Simulation summary

A Vac_Se^0 center in spinel In2MgSe4 (28-atom supercell, referenced to the pure elements) was studied in r2SCAN, where its defect formation energy equals 2.70 eV.
A neutral Hf interstitial in Hf3Ti2Pt3 [P63/mcm] (32-atom cell) was studied in v2-sregTM, where its density of states within about 0.4 eV of the Fermi level equals 0.964 states/eV per atom.